{"formula": "HfZr", "sg": "#187", "case": "ε_biaxial = -3%, strain plane (0001)", "xc": "LAK", "electronic density of states near the Fermi level (within about 0.4 eV) [states/eV per atom]": 0.830}
{"formula": "HgSbTe2", "sg": "#187", "case": "(11-20) face, slab thickness = 7.7 Å", "xc": "LDA", "remark": "doubtful", "electronic density of states near the Fermi level (within about 0.2 eV) [states/eV per atom]": 0.459}
{"formula": "Ga2SeTe", "sg": "#156", "case": "zinc on the gallium site (site 4 of 4), substituted fraction x = 1/16", "xc": "PBE+D3(BJ)", "lattice parameter along the a axis [angstrom]": 3.945, "length of lattice vector c [angstrom]": 15.92, "mean dopant–neighbour distance over the 4 closest atoms [angstrom]": 2.560, "ΔV/V (per-atom volumes) [%]": -1.348}
{"formula": "Ba3Nb2O15Sr2Ta2", "sg": "#156", "xc": "r²SCAN", "remark": "doubtful: the cell and its end members may not have kept one structure", "energy relative to the composition-weighted average of Ba5Ta2Nb2O15 and Sr5Ta2Nb2O15 in their P-3m1 forms [meV atom⁻¹]": 10.06}